| crystal | space group | theory | VB1–VB2 splitting [eV] |
|---|---|---|---|
| RbLiCaBr4 | P21/m | r²SCAN+rVV10 | 0.10 |
| trigonal ScBaLiBr6 | #163 | r²SCAN+rVV10 | 0.00 |
| orthorhombic ZnPd(NH3)4(C2O4)2·4H2O | #23 | r²SCAN+rVV10 | 0.17 |
| RbAgThS3 | Cmcm | r²SCAN+rVV10 | 0.00 |
| Bi2In4S9 | P21/m | r²SCAN+rVV10 | 0.00 |
| orthorhombic ScZnRbSe3 | #63 | r²SCAN+rVV10 | 0.05 |
| C15H12S4 | P21212 | r²SCAN+rVV10 | 0.00 |
| tetragonal AgSrSeF | #129 | r2SCAN meta-GGA | 0.00 |
| cubic Cs3AsO3 | #198 | r²SCAN+rVV10 | 0.00 |
| cubic Sn3Mg8Si | #221 | r2SCAN meta-GGA | 0.00 |
| K3LiPb3O8 | R-3m | r2SCAN meta-GGA | 0.00 |
| rhombohedral Ge2SeS | #160 | r²SCAN+rVV10 | 1.50 |
| monoclinic Ta3HfLaO11 | #5 | r2SCAN meta-GGA | 0.00 |
| tetragonal PbCsI2Br | #140 | r²SCAN+rVV10 | 1.08 |
| BaNb3O7N | Cm | r2SCAN meta-GGA | 0.55 |
| monoclinic Sn2InYBr8 | #10 | r²SCAN+rVV10 | 0.85 |
| orthorhombic NbK7As4 | #31 | r²SCAN+rVV10 | 0.00 |
| trigonal Bi2TeSeCl2 | #156 | r²SCAN+rVV10 | 0.16 |
| tetragonal AlNaTe2 | #122 | r²SCAN+rVV10 | 0.44 |
| magnetoplumbite-type lead hexaaluminate | - | r2SCAN meta-GGA | 0.00 |
| cubic Li6NBr3 | #225 | r2SCAN meta-GGA | 0.00 |
| monoclinic HfBaLi2Cl8 | #12 | r²SCAN+rVV10 | 0.06 |
| monoclinic NH4OCl | #14 | r²SCAN+rVV10 | 0.00 |
| monoclinic C6H5BF2O2 | #14 | r²SCAN+rVV10 | 0.00 |
| monoclinic Al2InAs3 | #9 | r²SCAN+rVV10 | 0.00 |
| monoclinic In2Ag2Te3S | #5 | r²SCAN+rVV10 | 0.05 |
| monoclinic ZnBiO2F | #11 | r²SCAN+rVV10 | 0.00 |
| monoclinic SrS3O9 | #4 | r2SCAN meta-GGA | 0.00 |
| triclinic Hf2ON2 | #1 | r2SCAN meta-GGA | 0.06 |
| hexagonal NbNaS2 | #194 | r2SCAN meta-GGA | 0.59 |
| trigonal SnAlCaH | #156 | r2SCAN meta-GGA | 0.00 |
| orthorhombic HgClO4H | #57 | r²SCAN+rVV10 | 0.00 |